Simulation summary

Formula, Symmetry, Functional, E_f [eV/atom], experimental value
calcium lutetium carbide CaLu2C6, "I4/mmm, no. 139", r²SCAN, -0.23, -
LiPd2Cu, Fm-3m, r²SCAN, -0.28, -
CsSnBr2Cl, Pmc21, r2SCAN+rVV10, -1.47, -
lithium chloride, "Pnma, no. 62", r²SCAN, -2.04, "LiCl (NaCl structure, Fm-3m): formation enthalpy -96 kcal/mol, or -2.08 eV/atom (298 K)"
ScTe2O5Cl, P-1, r2SCAN+rVV10, -1.84, -
cesium beryllium borate fluoride, "R32, no. 155", r²SCAN, -3.04, -
Al4Br12Rb3Sb, "I23, no. 197", r2SCAN+rVV10, -1.43, -
alpha-Na2B4O7, P-1, r2SCAN+rVV10, -2.55, "formation enthalpy -3291 kJ/mol, or -2.624 eV/atom (triclinic, 298 K)"
nitrosyl fluoroborate, "C2, no. 5", rev-vdW-DF2, -1.93, -
barium bismuth antimonide BaBi2Sb, "P4/mmm, no. 123", r2SCAN+rVV10, -0.55, -
half-Heusler LiMgSb, -, r²SCAN, -0.49, -
yttrium technetium hydride Y2TcH6, "Fm-3m, no. 225", PBEsol, -0.62, -
MgMnBr6, R3, r2SCAN+rVV10, -1.10, -
Zr3SnN, P63/mmc, PBE, -0.91, -
Sr-Ca-Hg compound Sr2CaHg2, "I4/mmm, no. 139", PBEsol, -0.48, -
beryllium thorium oxide BeThO3, "Pm-3m, no. 221", HSE06, -3.16, -